Relaxed structures from a DFT study of Mo at the coincidence interface of Cu(111) with bcc Ta(110)

They can include metastable forms and reference structures, such as a clean host or a free molecule. Learned potentials proposed many of the starting structures, and made any amorphous part.

A periodic cell (Cu97MoTa40), relaxed in r2SCAN with the first 24 atoms held:
138
Lattice="7.5846 4.379 0 -2.5282 8.7579 0 0.9129 1.7468 23.9855" pbc="T T T"
Ta 0.338 3.872 20.048
Ta 3.619 4.77 20.002
Ta 6.896 5.652 20.015
Ta 4.634 7.392 20.05
Ta -0.975 8.268 20.037
Ta 0.043 10.903 19.997
Ta 3.338 11.817 20.033
Ta 1.357 6.507 20.109
Ta 2.33 9.189 20.098
Ta 5.619 10.016 20.083
Cu 1.108 2.26 22.237
Cu 2.27 4.449 22.222
Cu 5.094 4.63 22.236
Cu 1.385 11.192 22.22
Cu 3.554 6.615 22.31
Cu 6.22 6.824 22.319
Cu 0.084 9.008 22.298
Cu 5.026 13.202 22.303
Cu 4.904 8.844 22.408
Cu 3.815 10.988 22.425
Cu 6.289 11.154 22.401
Cu 7.389 9.021 22.455
Cu 1.112 6.769 22.619
Cu 2.482 8.844 22.604
Cu 2.817 2.071 0.334
Cu 0.262 2.024 0.406
Cu 4.077 4.229 0.394
Cu 6.6 4.216 0.39
Cu -0.958 8.652 0.375
Cu 2.817 10.794 0.413
Cu 1.529 4.189 0.496
Cu 2.815 6.361 0.549
Cu 5.321 6.4 0.502
Cu 1.541 8.632 0.502
Cu 4.088 8.576 0.504
Cu 5.364 10.821 0.451
Cu -1.017 4.221 0.591
Cu 0.259 6.442 0.601
Cu 1.576 1.31 2.46
Cu 2.84 3.484 2.483
Cu 5.364 3.484 2.475
Cu 6.627 5.666 2.495
Cu 4.077 10.041 2.506
Cu 1.555 10.068 2.504
Cu 5.362 12.253 2.482
Cu 0.288 3.466 2.551
Cu -1.005 5.669 2.599
Cu 1.536 5.652 2.585
Cu 4.082 5.651 2.55
Cu 5.32 7.839 2.59
Cu 0.273 7.878 2.569
Cu 2.791 7.851 2.552
Cu 0.322 0.551 4.538
Cu 1.588 2.747 4.548
Cu 4.101 11.476 4.537
Cu 4.108 2.745 4.554
Cu 0.273 4.911 4.633
Cu 2.821 4.92 4.602
Cu 5.368 4.925 4.552
Cu -0.987 7.108 4.631
Cu 1.532 7.099 4.63
Cu 4.046 7.104 4.614
Cu 6.612 7.109 4.592
Cu 0.296 9.312 4.587
Cu 2.812 9.29 4.587
Cu 5.321 9.282 4.644
Cu 0.34 2.01 6.583
Cu 2.859 2.003 6.618
Cu 4.112 4.195 6.614
Cu 5.331 6.379 6.613
Cu 2.842 10.712 6.607
Cu 4.118 12.903 6.564
Cu 1.561 4.191 6.653
Cu 0.277 6.35 6.713
Cu 2.794 6.356 6.706
Cu 1.554 8.525 6.666
Cu 4.057 8.53 6.721
Cu 6.605 8.541 6.7
Cu -0.963 8.555 6.666
Cu 5.343 10.71 6.7
Cu 2.831 12.128 8.6
Cu 0.34 3.464 8.737
Cu 2.835 3.482 8.651
Cu 4.081 5.649 8.728
Mo 6.647 5.617 8.655
Cu 1.589 9.927 8.655
Cu -0.917 10.03 8.67
Cu 5.358 12.134 8.735
Cu -0.954 5.602 8.804
Cu 1.562 5.625 8.829
Cu 0.304 7.777 8.765
Cu 5.36 7.845 8.79
Cu 4.075 9.964 8.808
Cu 2.824 7.776 8.866
Cu 1.528 11.401 10.558
Cu 5.396 4.714 10.663
Cu 0.203 9.319 10.72
Cu 1.662 2.77 10.798
Cu 6.737 6.962 10.838
Cu 5.367 13.595 10.804
Cu 0.303 4.788 10.926
Cu 3 4.964 10.892
Cu -1.029 7.124 10.853
Cu 4.278 7.117 10.95
Cu 5.407 9.315 10.929
Cu 3.97 11.34 10.892
Cu 1.453 6.978 10.983
Cu 2.659 9.161 10.973
Ta 0.903 1.756 13.126
Ta 5.269 5.336 13.113
Ta 0.727 8.738 13.144
Ta 1.752 11.404 13.073
Ta 1.912 4.368 13.161
Ta -0.307 6.145 13.183
Ta 2.95 6.997 13.197
Ta 6.24 7.952 13.196
Ta 3.972 9.629 13.189
Ta 4.992 12.258 13.152
Ta 3.602 4.803 15.417
Ta 6.89 5.698 15.421
Ta -0.95 8.31 15.43
Ta 0.069 10.933 15.385
Ta 3.342 11.828 15.421
Ta 0.321 3.939 15.459
Ta 1.33 6.562 15.482
Ta 4.6 7.433 15.475
Ta 2.336 9.192 15.47
Ta 5.614 10.069 15.474
Ta 0.957 1.722 17.722
Ta 1.965 4.357 17.743
Ta 5.243 5.228 17.725
Ta 1.699 11.356 17.72
Ta 4.996 12.235 17.746
Ta -0.312 6.095 17.8
Ta 2.963 6.988 17.79
Ta 6.257 7.852 17.771
Ta 0.695 8.727 17.771
Ta 3.974 9.614 17.793

A slab (Cu98MoTa40), relaxed in r2SCAN with the first 24 atoms held:
139
Lattice="7.5846 4.379 0 -2.5282 8.7579 0 0 0 34.55" pbc="T T F"
Ta 2.571 2.145 13.294
Ta 0.338 3.872 13.345
Ta 3.619 4.77 13.299
Ta 6.896 5.652 13.312
Ta 4.634 7.392 13.348
Ta -0.975 8.268 13.334
Ta 3.338 11.817 13.331
Ta 1.357 6.507 13.406
Ta 2.33 9.189 13.396
Ta 5.619 10.016 13.38
Cu 1.108 2.26 15.534
Cu 3.913 2.434 15.518
Cu 2.27 4.449 15.52
Cu 5.094 4.63 15.534
Cu 7.554 4.444 15.601
Cu 3.554 6.615 15.607
Cu 6.22 6.824 15.617
Cu 0.084 9.008 15.596
Cu -1.296 6.775 15.698
Cu 4.904 8.844 15.705
Cu 3.815 10.988 15.722
Cu -0.196 4.642 15.753
Cu 1.112 6.769 15.916
Cu 2.482 8.844 15.901
Mo 5.627 10.026 4.832
Ta 1.002 1.73 6.439
Ta 5.194 5.187 6.439
Ta 6.25 7.839 6.378
Ta 5.003 12.215 6.378
Ta 4.212 2.612 6.456
Ta 1.984 4.306 6.456
Ta 2.973 6.899 6.47
Ta 0.695 8.776 6.468
Ta -0.259 6.111 6.583
Ta 3.928 9.564 6.583
Ta 6.891 5.649 8.635
Ta 2.603 2.149 8.707
Ta 0.31 3.884 8.708
Ta 3.593 4.769 8.708
Ta 4.616 7.386 8.713
Ta -0.947 8.288 8.711
Ta 3.358 11.792 8.705
Ta 1.346 6.528 8.765
Ta 2.322 9.146 8.764
Ta 5.627 10.026 8.834
Ta 0.954 1.706 11.009
Ta 4.236 2.584 11.03
Ta 1.958 4.337 11.033
Ta 5.243 5.213 11.012
Ta 5 12.215 11.049
Ta -0.312 6.074 11.088
Ta 2.972 6.971 11.075
Ta 6.254 7.838 11.058
Ta 0.697 8.706 11.074
Ta 3.982 9.6 11.081
Cu 3.725 3.844 17.624
Cu -0.077 1.615 17.683
Cu 2.477 1.67 17.659
Cu 1.169 3.799 17.704
Cu 6.255 3.814 17.701
Cu 4.982 6.002 17.69
Cu -1.311 8.219 17.736
Cu 2.442 5.965 17.79
Cu 3.727 8.139 17.84
Cu 6.231 8.174 17.793
Cu 2.456 10.407 17.786
Cu 4.999 10.358 17.796
Cu -0.108 5.996 17.875
Cu 1.17 8.217 17.88
Cu 1.205 0.915 19.778
Cu -0.062 3.08 19.809
Cu 2.472 3.103 19.762
Cu 4.986 3.108 19.794
Cu 3.734 5.274 19.797
Cu 6.261 5.281 19.781
Cu 1.182 9.68 19.844
Cu 3.708 9.651 19.847
Cu 4.983 11.852 19.805
Cu -1.355 5.257 19.877
Cu 1.19 5.26 19.85
Cu 2.446 7.45 19.873
Cu 4.987 7.445 19.851
Cu -0.093 7.468 19.877
Cu 1.205 2.37 21.862
Cu 3.723 2.379 21.875
Cu -0.075 4.545 21.906
Cu 2.464 4.553 21.878
Cu 4.994 4.561 21.868
Cu 7.52 4.56 21.862
Cu -1.352 6.739 21.908
Cu 1.181 6.735 21.917
Cu 3.718 6.734 21.903
Cu 6.257 6.74 21.886
Cu -0.079 8.94 21.895
Cu 2.445 8.932 21.907
Cu 4.97 8.923 21.912
Cu 3.716 11.127 21.881
Cu -0.064 1.632 23.94
Cu 2.459 1.636 23.946
Cu 1.196 3.818 23.95
Cu 3.726 3.824 23.946
Cu 6.252 3.823 23.941
Cu -0.081 6.005 23.969
Cu 2.453 6.004 23.961
Cu 4.988 6.007 23.953
Cu -1.34 8.2 23.954
Cu 1.184 8.197 23.966
Cu 3.712 8.193 23.966
Cu 6.244 8.194 23.962
Cu 2.453 10.391 23.953
Cu 4.975 10.386 23.962
Cu 1.192 0.905 26.008
Cu -0.073 3.092 26.009
Cu 2.457 3.095 26.009
Cu 4.985 3.095 26.007
Cu -1.344 5.28 26.021
Cu 1.187 5.28 26.017
Cu 3.719 5.283 26.013
Cu 6.25 5.283 26.006
Cu -0.079 7.471 26.021
Cu 2.448 7.469 26.021
Cu 4.979 7.47 26.018
Cu 1.188 9.662 26.014
Cu 3.712 9.66 26.018
Cu 4.98 11.851 26.012
Cu 1.19 2.367 28.05
Cu 4.983 4.556 28.05
Cu 3.718 2.367 28.052
Cu -0.077 4.554 28.058
Cu 2.453 4.555 28.054
Cu 7.51 4.557 28.05
Cu -1.342 6.745 28.06
Cu 1.186 6.744 28.062
Cu 3.715 6.744 28.059
Cu 6.246 6.745 28.052
Cu -0.076 8.935 28.057
Cu 2.45 8.934 28.06
Cu 4.978 8.934 28.061
Cu 3.716 11.124 28.055

A slab (Cu97MoTa40), relaxed in r2SCAN with the first 24 atoms held:
138
Lattice="7.5846 4.379 0 -2.5282 8.7579 0 0 0 34.55" pbc="T T F"
Ta 2.571 2.145 13.294
Ta 0.338 3.872 13.345
Ta 3.619 4.77 13.299
Ta 6.896 5.652 13.312
Ta 4.634 7.392 13.348
Ta -0.975 8.268 13.334
Ta 3.338 11.817 13.331
Ta 1.357 6.507 13.406
Ta 2.33 9.189 13.396
Ta 5.619 10.016 13.38
Cu 1.108 2.26 15.534
Cu 3.913 2.434 15.518
Cu 2.27 4.449 15.52
Cu 5.094 4.63 15.534
Cu 7.554 4.444 15.601
Cu 3.554 6.615 15.607
Cu 6.22 6.824 15.617
Cu 0.084 9.008 15.596
Cu -1.296 6.775 15.698
Cu 4.904 8.844 15.705
Cu 3.815 10.988 15.722
Cu -0.196 4.642 15.753
Cu 1.112 6.769 15.916
Cu 2.482 8.844 15.901
Ta 0.951 1.71 6.493
Ta 4.236 2.575 6.498
Ta 1.96 4.34 6.498
Ta 5.246 5.205 6.494
Ta -0.32 6.085 6.51
Ta 2.973 6.964 6.509
Ta 6.255 7.837 6.503
Ta 0.695 8.708 6.508
Ta 3.988 9.588 6.512
Ta 5.001 12.216 6.501
Ta 2.592 2.144 8.711
Ta 0.313 3.9 8.725
Ta 3.603 4.774 8.712
Ta 6.891 5.648 8.711
Ta 1.326 6.524 8.744
Ta 4.612 7.402 8.734
Ta -0.943 8.272 8.732
Ta 2.341 9.149 8.743
Ta 5.627 10.026 8.745
Ta 3.355 11.775 8.722
Ta 0.955 1.705 11.029
Ta 4.231 2.579 11.037
Ta 1.963 4.341 11.039
Ta 5.241 5.212 11.033
Ta -0.312 6.075 11.095
Ta 2.966 6.973 11.077
Ta 6.253 7.835 11.065
Ta 0.702 8.705 11.076
Ta 3.981 9.597 11.087
Ta 5.003 12.217 11.054
Cu 3.725 3.843 17.626
Cu -0.075 1.615 17.684
Cu 2.475 1.671 17.659
Cu 1.168 3.799 17.705
Cu 6.256 3.815 17.701
Cu 4.981 6 17.693
Cu -1.31 8.218 17.736
Cu 2.445 5.965 17.786
Cu 3.727 8.139 17.842
Cu 6.231 8.174 17.793
Cu 2.458 10.405 17.784
Cu 5.001 10.359 17.798
Cu -0.108 5.996 17.876
Cu 1.172 8.216 17.883
Cu 1.204 0.914 19.782
Cu -0.062 3.081 19.81
Cu 2.47 3.105 19.765
Cu 4.988 3.106 19.787
Cu 1.194 5.262 19.845
Cu 3.735 5.274 19.799
Cu 6.262 5.283 19.783
Cu 4.988 7.446 19.85
Cu 1.178 9.686 19.838
Cu 3.709 9.651 19.847
Cu 4.981 11.852 19.807
Cu -1.354 5.259 19.88
Cu 2.445 7.449 19.874
Cu -0.092 7.469 19.88
Cu 1.2 2.369 21.866
Cu 3.721 2.378 21.873
Cu -0.069 4.548 21.901
Cu 2.466 4.553 21.882
Cu 4.997 4.554 21.863
Cu 7.517 4.558 21.869
Cu -1.352 6.739 21.914
Cu 1.185 6.733 21.921
Cu 3.72 6.733 21.903
Cu 6.257 6.74 21.89
Cu -0.08 8.94 21.897
Cu 2.44 8.932 21.898
Cu 4.971 8.921 21.914
Cu 3.716 11.12 21.884
Cu -0.066 1.636 23.95
Cu 2.453 1.635 23.949
Cu 3.725 3.818 23.94
Cu 6.254 3.815 23.942
Cu 2.447 10.39 23.95
Cu 1.203 3.824 23.95
Cu -0.076 6.012 23.971
Cu 2.458 6.008 23.968
Cu 4.988 5.995 23.956
Cu -1.344 8.203 23.96
Cu 1.179 8.201 23.963
Cu 3.705 8.196 23.963
Cu 6.254 8.2 23.964
Cu 4.976 10.383 23.97
Cu 1.196 0.895 26.019
Cu -0.033 3.088 26.031
Cu 2.462 3.078 26.007
Cu 4.982 3.108 26.005
Cu -1.32 5.312 26.042
Cu 1.187 5.282 26.02
Cu 3.69 5.253 26.029
Cu 6.278 5.254 26.023
Cu -0.084 7.49 26.023
Cu 2.41 7.468 26.035
Cu 1.186 9.673 26.016
Cu 3.697 9.695 26.031
Cu 4.986 11.839 26.02
Mo 4.981 7.469 26.139
Cu 1.215 2.357 28.072
Cu 3.725 2.364 28.059
Cu 2.435 4.541 28.065
Cu 7.532 4.55 28.073
Cu -0.076 4.553 28.077
Cu 4.982 4.55 28.058
Cu 1.166 6.732 28.076
Cu -1.34 6.764 28.084
Cu -0.066 8.933 28.074
Cu 2.452 8.938 28.066
Cu 3.717 11.149 28.069
Cu 3.681 6.723 28.175
Cu 6.278 6.724 28.174
Cu 4.978 8.966 28.178

A slab (Cu97MoTa40, net moment 2.7 μB), relaxed in r2SCAN with the first 24 atoms held:
138
Lattice="7.5846 4.379 0 -2.5282 8.7579 0 0 0 34.55" pbc="T T F"
Ta 2.571 2.145 13.294
Ta 0.338 3.872 13.345
Ta 3.619 4.77 13.299
Ta 6.896 5.652 13.312
Ta 4.634 7.392 13.348
Ta -0.975 8.268 13.334
Ta 3.338 11.817 13.331
Ta 1.357 6.507 13.406
Ta 2.33 9.189 13.396
Ta 5.619 10.016 13.38
Cu 1.108 2.26 15.534
Cu 3.913 2.434 15.518
Cu 2.27 4.449 15.52
Cu 5.094 4.63 15.534
Cu 7.554 4.444 15.601
Cu 3.554 6.615 15.607
Cu 6.22 6.824 15.617
Cu 0.084 9.008 15.596
Cu -1.296 6.775 15.698
Cu 4.904 8.844 15.705
Cu 3.815 10.988 15.722
Cu -0.196 4.642 15.753
Cu 1.112 6.769 15.916
Cu 2.482 8.844 15.901
Ta 0.951 1.711 6.494
Ta 4.236 2.576 6.498
Ta 1.96 4.341 6.498
Ta 5.245 5.206 6.495
Ta -0.319 6.086 6.51
Ta 2.972 6.966 6.509
Ta 6.254 7.838 6.503
Ta 0.694 8.709 6.507
Ta 3.988 9.589 6.51
Ta 5 12.217 6.501
Ta 2.593 2.144 8.711
Ta 0.313 3.9 8.725
Ta 3.602 4.774 8.712
Ta 6.89 5.649 8.712
Ta 1.326 6.525 8.744
Ta 4.612 7.402 8.734
Ta -0.944 8.272 8.732
Ta 2.342 9.149 8.742
Ta 5.627 10.026 8.744
Ta 3.355 11.776 8.721
Ta 0.955 1.706 11.03
Ta 4.232 2.579 11.037
Ta 1.962 4.342 11.04
Ta 5.24 5.213 11.033
Ta -0.312 6.076 11.094
Ta 2.966 6.973 11.077
Ta 6.253 7.835 11.064
Ta 0.701 8.705 11.075
Ta 3.982 9.598 11.087
Ta 5.002 12.217 11.054
Cu 3.727 3.844 17.624
Cu -0.076 1.616 17.683
Cu 2.478 1.671 17.659
Cu 1.168 3.8 17.704
Cu 6.256 3.815 17.702
Cu 4.982 6.001 17.691
Cu -1.311 8.218 17.737
Cu 2.443 5.965 17.791
Cu 3.729 8.14 17.84
Cu 6.231 8.173 17.793
Cu 2.458 10.406 17.786
Cu 5 10.359 17.797
Cu -0.107 5.995 17.876
Cu 1.17 8.218 17.881
Cu 1.207 0.914 19.778
Cu -0.06 3.08 19.81
Cu 2.472 3.104 19.761
Cu 4.988 3.107 19.792
Cu 3.734 5.272 19.798
Cu 6.262 5.283 19.782
Cu 3.709 9.65 19.848
Cu 1.183 9.681 19.843
Cu 4.983 11.851 19.807
Cu -1.353 5.257 19.878
Cu 1.19 5.261 19.852
Cu 4.989 7.445 19.853
Cu -0.093 7.468 19.878
Cu 2.447 7.45 19.872
Cu 1.205 2.366 21.863
Cu 3.723 2.379 21.872
Cu -0.074 4.543 21.907
Cu 2.463 4.551 21.88
Cu 4.996 4.558 21.866
Cu 7.521 4.558 21.864
Cu -1.35 6.738 21.909
Cu 1.184 6.734 21.917
Cu 3.72 6.731 21.903
Cu 6.259 6.738 21.888
Cu -0.076 8.938 21.899
Cu 2.446 8.93 21.907
Cu 4.972 8.921 21.915
Cu 3.717 11.124 21.882
Cu -0.065 1.63 23.946
Cu 2.459 1.637 23.947
Cu 3.725 3.824 23.941
Cu 6.252 3.818 23.942
Cu 1.193 3.816 23.954
Cu -0.078 6.004 23.967
Cu 2.456 6.005 23.964
Cu 4.989 6.007 23.953
Cu -1.338 8.199 23.959
Cu 1.188 8.196 23.968
Cu 3.711 8.193 23.965
Cu 6.246 8.194 23.963
Cu 2.451 10.39 23.951
Cu 4.977 10.388 23.964
Cu 1.191 0.905 26.015
Cu -0.077 3.091 26.019
Cu 2.456 3.094 26.009
Cu 4.981 3.09 26.002
Cu -1.34 5.279 26.028
Cu 1.195 5.281 26.017
Cu 3.724 5.279 26.009
Cu 6.251 5.272 26.007
Cu -0.071 7.47 26.019
Cu 2.457 7.47 26.031
Cu 4.982 7.47 26.026
Cu 1.186 9.66 26.011
Cu 3.716 9.658 26.025
Cu 4.983 11.846 26.021
Cu 1.192 2.353 28.062
Cu 3.718 2.374 28.057
Cu -0.019 4.549 28.083
Cu 2.466 4.53 28.056
Cu 7.517 4.532 28.065
Cu 4.979 4.569 28.057
Cu 1.191 6.741 28.076
Cu 3.686 6.702 28.084
Cu 6.277 6.696 28.079
Cu -1.304 6.779 28.085
Cu 2.4 8.936 28.086
Cu -0.082 8.953 28.059
Cu 3.688 11.164 28.08
Mo 4.983 8.931 28.233

A slab (Cu97MoTa40), relaxed in r2SCAN with the first 24 atoms held:
138
Lattice="7.5846 4.379 0 -2.5282 8.7579 0 0 0 34.55" pbc="T T F"
Ta 2.571 2.145 13.294
Ta 0.338 3.872 13.345
Ta 3.619 4.77 13.299
Ta 6.896 5.652 13.312
Ta 4.634 7.392 13.348
Ta -0.975 8.268 13.334
Ta 3.338 11.817 13.331
Ta 1.357 6.507 13.406
Ta 2.33 9.189 13.396
Ta 5.619 10.016 13.38
Cu 1.108 2.26 15.534
Cu 3.913 2.434 15.518
Cu 2.27 4.449 15.52
Cu 5.094 4.63 15.534
Cu 7.554 4.444 15.601
Cu 3.554 6.615 15.607
Cu 6.22 6.824 15.617
Cu 0.084 9.008 15.596
Cu -1.296 6.775 15.698
Cu 4.904 8.844 15.705
Cu 3.815 10.988 15.722
Cu -0.196 4.642 15.753
Cu 1.112 6.769 15.916
Cu 2.482 8.844 15.901
Mo 4.609 7.403 4.83
Ta 4.185 2.559 6.444
Ta 5.237 5.211 6.37
Ta 3.99 9.588 6.383
Ta 5.046 12.237 6.448
Ta 0.975 1.676 6.454
Ta 1.959 4.274 6.458
Ta -0.321 6.151 6.472
Ta 0.67 8.743 6.466
Ta 2.911 6.941 6.582
Ta 6.314 7.864 6.575
Ta 3.353 11.777 8.645
Ta 2.582 2.14 8.707
Ta 0.334 3.906 8.748
Ta 3.603 4.759 8.693
Ta 6.887 5.635 8.695
Ta -0.936 8.278 8.727
Ta 2.344 9.167 8.725
Ta 5.621 10.042 8.722
Ta 1.305 6.525 8.766
Ta 4.613 7.403 8.824
Ta 0.951 1.702 11.024
Ta 4.233 2.578 11.015
Ta 1.968 4.34 11.04
Ta 5.241 5.214 11.028
Ta 5 12.217 11.033
Ta -0.317 6.08 11.092
Ta 2.967 6.976 11.071
Ta 6.253 7.834 11.059
Ta 0.704 8.71 11.068
Ta 3.981 9.595 11.081
Cu 3.727 3.846 17.624
Cu -0.076 1.616 17.683
Cu 2.478 1.67 17.66
Cu 1.169 3.799 17.704
Cu 6.256 3.815 17.701
Cu 4.981 6.003 17.691
Cu -1.31 8.219 17.736
Cu 2.443 5.965 17.791
Cu 3.728 8.14 17.841
Cu 6.231 8.174 17.792
Cu 2.458 10.407 17.787
Cu 5 10.36 17.796
Cu -0.107 5.995 17.876
Cu 1.171 8.217 17.881
Cu 1.207 0.916 19.775
Cu -0.062 3.081 19.808
Cu 2.475 3.104 19.761
Cu 4.989 3.11 19.793
Cu 3.736 5.276 19.797
Cu 6.262 5.283 19.78
Cu 1.184 9.681 19.843
Cu 3.71 9.651 19.85
Cu 4.983 11.852 19.806
Cu -1.354 5.257 19.878
Cu 1.191 5.26 19.852
Cu 4.988 7.447 19.853
Cu -0.093 7.468 19.877
Cu 2.446 7.451 19.874
Cu 1.209 2.37 21.856
Cu 3.729 2.379 21.872
Cu -0.075 4.543 21.908
Cu 2.467 4.552 21.877
Cu 4.998 4.564 21.867
Cu 7.523 4.562 21.858
Cu -1.352 6.738 21.909
Cu 1.18 6.733 21.917
Cu 3.719 6.736 21.904
Cu 6.258 6.743 21.887
Cu -0.076 8.939 21.893
Cu 2.448 8.93 21.91
Cu 4.972 8.924 21.92
Cu 3.72 11.127 21.884
Cu -0.06 1.635 23.936
Cu 2.466 1.636 23.939
Cu 1.198 3.816 23.945
Cu 3.733 3.826 23.94
Cu 6.258 3.826 23.938
Cu -1.339 8.2 23.949
Cu -0.086 6 23.968
Cu 2.453 6.004 23.959
Cu 4.989 6.015 23.952
Cu 1.185 8.194 23.964
Cu 3.715 8.195 23.977
Cu 6.243 8.196 23.974
Cu 2.461 10.389 23.953
Cu 4.977 10.383 23.974
Cu 1.198 0.908 25.996
Cu -0.078 3.099 26.008
Cu 2.462 3.099 25.998
Cu 4.988 3.093 25.996
Cu 1.187 5.283 26.005
Cu 3.726 5.285 26.003
Cu 6.252 5.287 25.992
Cu -0.076 7.467 26.008
Cu 2.461 7.475 26.02
Cu 1.194 9.664 26.003
Cu 4.984 11.845 26.011
Cu -1.362 5.269 26.06
Cu 4.982 7.494 26.053
Cu 3.735 9.651 26.053
Cu 1.197 2.368 28.042
Cu 3.724 2.367 28.043
Cu -0.046 4.555 28.025
Cu 4.984 4.565 28.047
Cu 7.518 4.554 28.048
Cu 3.705 6.726 28.028
Cu 6.265 6.724 28.019
Cu -1.325 6.768 28.029
Cu 2.43 8.933 28.028
Cu 3.708 11.149 28.023
Cu 2.463 4.55 28.052
Cu 1.188 6.744 28.057
Cu -0.075 8.944 28.053
